Simulation summary

Compound & Symmetry & Case & Theory & Remark & Result \\
\hline
amorphous SiO2 with one OH group to six Si (modelled as Si36O75H6) & - & reaction Si-OH + H2 → Si-H + H2O of one molecule with one Si-OH bond, at one 1.62 Å bond picked for a low transition state, with the attacked Si bonded to 4 O, and the leaving O to 1 H and 1 Si at an angle of 118° to the bond & PBE0-D3(BJ) on r²SCAN+rVV10 geometries & barely checked against measurements; the glass is a bond-switching model; probably about 0.2 eV too low, to judge by coupled cluster on molecules & E(TS) − E(free molecule) − E(empty glass) 2.14 eV; ΔE‡ relative to the molecule's lowest minimum beside the bond 2.14 eV \\
polar orthorhombic (Pca21) HfO2 with Ti on 6.25% of the cation sites & - & (111) film at -3% biaxial strain, one quasi-random Hf30Ti2O64 cell, uniform polarization reversal with the polar and spacer layers swapping roles & HSE06 on r²SCAN+rVV10 geometries & - & calculated Eg (at the transition state) 4.7 eV \\
InGaZnO4 & P2/m & interstitial F, with its cations ordered, in its lowest form at each charge & DFT (r2SCAN) & not checked against measurements & relaxation volume in charge state 0 9.8 Å³ \\
isolated system of one neutral beryllium atom and one neutral gallium atom & - & collision treated classically, repulsive wall only, lowest state found, as a function of relative translational energy & scalar-relativistic LDA & not checked against measurements & transport cross-section σtr at E = 100 eV 1.85 Å²; transport cross-section σtr at E = 300 eV 0.973 Å²; transport cross-section σtr at E = 1000 eV 0.408 Å²; transport cross-section σtr at E = 3000 eV 0.160 Å² \\
gaseous Co(OC6H5)(CO)2 & - & - & PBE0-D3(BJ)//ωB97X-D3(BJ) & a ground state's spin is unsure & ES − ET 9.7 kJ mol⁻¹ \\
NbPS & Immm & r2SCAN structure, axes a < b < c & PBEsol + Boltzmann transport with a constant mean free path & the same calculation in r2SCAN missed its lab check; so anisotropic that a polycrystal's value can lie far from the mean & apparent carrier density 1/(e·abs(⟨RH⟩)) at 295 K 0.916 ×10²² cm⁻³; Hall-effect mobility at 295 K per nm of carrier mean free path 3.36 cm2/V·s \\
otherwise clean (001) surface of Si0.5Ge0.5, 2×1 reconstructed & - & reaction H* + H* → H2(g) (recombinative desorption) at neighbouring atoms of two dimers in one row (Si-H and Si-H), 2.46 nm² slab cell & transition-state theory on r²SCAN+rVV10 & this method missed its lab check on barriers; one random arrangement of the alloy & log10 of k in 1/s for the activated step at a temperature of 400 °C -1.3; log10 of k in 1/s for the activated step at a temperature of 600 °C 2.0; log10 of k in 1/s for the activated step at a temperature of 800 °C 4.2; log10 of k in 1/s for the activated step at a temperature of 1000 °C 5.6 \\
initially bare Ru(10-10), after adsorbing 13.1 O per nm² & - & removal of one surface atom as Ru(g), 0.92 nm² cell & r²SCAN+rVV10 & not checked against measurements; an upper bound; r2SCAN+rVV10's magnetism here may be an artefact & energy of removal at the most favourable site found, using surface ligands where any are needed 7.49 eV \\
methylated amorphous SiO2 (a model of SiOCH), with 2.8 Si-CH3 and 1.4 OH per nm², carrying the product of O-H* + Ru(tmm)(CO)3 → O-Ru(CO)3(tmm·H)* & - & reaction Ru(CO)3(tmm·H)* + H2 → RuH(CO)3* + tmm·H2, 10 Pa gas pressure, 1.45 nm² cell & transition-state theory on ωB97M-V//r²SCAN+rVV10 & not checked against measurements; one patch of a glass that a learned potential made; the precursor's own reaction is doubtful; the slab may have a lower form & log10 of the net turnover frequency in s⁻¹ at 150 °C, neglecting competing reactions -13.4; log10 of the net turnover frequency in s⁻¹ at 250 °C, neglecting competing reactions -10.3; log10 of the net turnover frequency in s⁻¹ at 350 °C, neglecting competing reactions -8.2; log10 of the net turnover frequency in s⁻¹ at 450 °C, neglecting competing reactions -6.7 \\
the gas-phase dissociative ionization e⁻ + TaS2 → TaS + S⁺ + 2 e⁻ & - & - & CCSD(T)//ωB97X-D3(BJ) & not checked against measurements; a ground state's spin is unsure & minimum energy thermochemically required for the reaction at 0 K 15.39 eV \\
an O vacancy near the interface of SiO2 on Si0.75Ge0.25(001) strained to Si & - & 2.1 Å into the amorphous SiO2 from interface 2, at a site bonded to 2 Si & TASK & one site in one model; shallow levels aren't counted & lowest-energy charge state over the entire Si0.75Ge0.25 bandgap 0.00 e \\
(0001) face of beta-Si3N4 bearing 6.0 NH2 and 6.0 NH species per square nanometre & - & C atom (in C4H10Ga; bonded to 2 H, C and Ga; one of 2 alike) of the adsorbed product of the step N-H* + GaEt3 → N-GaEt2* + C2H6, surface coverage 0.67 nm⁻² & r²SCAN ΔSCF on r²SCAN+rVV10 geometries & not checked against measurements; the product may have lower forms & core-level C 1s binding-energy shift (relative to C bonded to 2 H, C and Ga in gaseous GaEt3) -2.23 eV; initial-state part of the C 1s shift (relative to C bonded to 2 H, C and Ga in gaseous GaEt3) -1.06 eV; final-state (screening) part of the C 1s shift (relative to C bonded to 2 H, C and Ga in gaseous GaEt3) -1.17 eV \\
the first transition state in the aqueous oxidation of the In-Sb bond of InCl2(H2O)-SbH2 (a cluster model of InSb) by H2O2 & - & 3 further explicit waters, etchant at 1 mol/L, multistep oxidation; at this point: Sb-O forms, O-O breaks and 3 H transfers & B3LYP-D4/C-PCM & - & interatomic distance r(In-Sb) for the bond to the departing group 2.800 angstrom; unsigned wavenumber of the imaginary mode 516 cm^-1 \\
Si(110) surface with each topmost Si atom bonded to one H atom & - & etch step Cl2(g) → Cl (on a further H) + Cl (on the site's own Si and its neighbour Si), with the surface's Si-Si (the named bond) and Si-H parted, which frees HCl (the first reaction of Cl2 near the Si-Si chain bond of (*Si)(*SiH)SiCl2; once the site has reacted with 1 HCl), periodic slab with a lateral area of 1.25 nm² & HSE06-D3(BJ)//r²SCAN+rVV10 & r2SCAN+rVV10 missed its lab check on barriers; another bond may react more easily & intrinsic activation barrier (referenced to the adsorbed reactants) 0.59 eV; transition-state energy relative to the separated reactants 0.33 eV; energy barrier for the reverse reaction 1.07 eV; effective activation energy Ea,eff (greatest rise from any state to any later state) 0.59 eV \\
Al6 Re1 & Cmcm & - & RPBE + defect scattering theory & not checked against measurements; this defect holds the excess only below a site fraction of about 7e-08 at 400 °C; only the initial slope, as a whole at.% may add far less; may not be converged with the cell's size & residual resistivity per at.% of excess Re (dilute limit, with Al vacancy as the compensating defect, at the 8f Al site) 268 μΩ cm \\
ZnO (wurtzite), Mg content 16.7% of cation sites & - & (0001) layer under equibiaxial strain of +3%, one Zn40Mg8O48 special quasi-random cell, domain-wall-free polarity inversion through the h-BN-like layered structure & HSE06 on r²SCAN+rVV10 geometries & not checked against measurements & energy barrier to polarisation reversal, ΔEb 121.7 meV per formula unit \\
sublimation In2(C8H18As)2(Et)4(s) → In2(C8H18As)2(Et)4(g) (C8H18As has SMILES CC(C)(C)[As-]C(C)(C)C) & - & P2/c molecular crystal with 2 formula units in the primitive unit cell & rev-vdW-DF2 & this method missed its lab check on differences between like compounds; this functional's sublimation energies depend on the pseudopotentials & magnitude of the static lattice energy (vibrations neglected) 156.0 kJ mol⁻¹; enthalpy of sublimation at 298 K, estimated as the static sublimation energy minus 2RT 151.0 kJ mol⁻¹; static sublimation energy without molecular relaxation 163.6 kJ mol⁻¹; negative of the intramolecular strain energy in the crystal -7.6 kJ mol⁻¹ \\
F-for-O substitution in amorphous In-Ga oxide with 1 In to every 1 Ga & - & charge -1, as a fluoride ion, with two electrons trapped near it, with F bonded to Ga at 1.93 Å, In at 2.21 Å & DFT (r2SCAN) & a learned potential made the glass & ω_max of the defect (harmonic, host fixed) 386 cm^-1; AIM charge q(F) of that atom -0.79 e \\
reaction TiBr4* + H* → TiBr3* + HBr* on Si/Ti-terminated C54-TiSi2(131) (axes a < b < c) & - & - & r²SCAN+rVV10//rev-vdW-DF2 & the same calculation in rev-vdW-DF2 missed its lab check; probably too high; only an estimate, as no saddle converged & activation energy Ea (reference: reactants adsorbed separately) 1.35 eV \\
Hf0.5Zr0.5O2 (T phase, P42/nmc symmetry) & - & zero stress, one Hf16Zr16O64 special quasirandom structure (SQS) & DFT (r2SCAN) & the same calculation in r2SCAN+rVV10 missed its lab check; functionals disagree widely & mean strain-clamped static permittivity, electronic plus ionic 77.3; smallest principal static relative permittivity, strain-clamped 17.5; intermediate principal component of the static permittivity tensor (clamped) 106.6; ε_max^S (static, largest principal value) 107.8 \\
the (11-24) twin boundary in WC-type MoP & - & - & PBEsol + Landauer transport & the same calculation in r2SCAN missed its lab check on pure metals' clean boundaries & area-normalized resistance 1.39 fΩ m²; mean probability of electron backscattering at the interface 50.8 %; Landauer conductance per unit area 0.3648 ×10¹⁵ S/m² \\
gaseous HfCl3 & - & N2 bath gas at 100 Pa, reactant at 10 Pa & unimolecular rate theory on PBE0-D3(BJ) & the same calculation in ωB97M-V missed its lab check on main-group rates & log10(k_max / s⁻¹) for total one-step unimolecular decomposition at 100 °C, with k_max an upper bound -56.0; log10(k_max / s⁻¹) for total one-step unimolecular decomposition at 200 °C, with k_max an upper bound -41.4; log10(k_max / s⁻¹) for total one-step unimolecular decomposition at 300 °C, with k_max an upper bound -31.9; log10(k_max / s⁻¹) for total one-step unimolecular decomposition at 400 °C, with k_max an upper bound -25.3 \\
the Rh vacancy on fcc Rh(311) & - & in a larger cell of 165 sites, ideal cut & DFT-PBEsol & the same calculation in r2SCAN missed its lab check on pure metals' adatoms & migration barrier parallel to [0-11] 1.19 eV; diffusion barrier Em perpendicular to [0-11] 1.63 eV \\
monoclinic HfO2 & P21/c & Ti on Hf's site next to interstitial N, in its lowest form at each charge & hybrid DFT (HSE06) & not checked against measurements & minimum principal component of the elastic dipole tensor, charge state -1, Fermi level at the valence band maximum (positive for expansion) -5.1 eV; middle principal elastic dipole moment at charge -1, Fermi level at VBM (sign convention: positive expands the crystal) 3.7 eV; largest principal value of the elastic dipole tensor in charge state -1 with the Fermi level at the VBM (positive for lattice expansion) 6.2 eV \\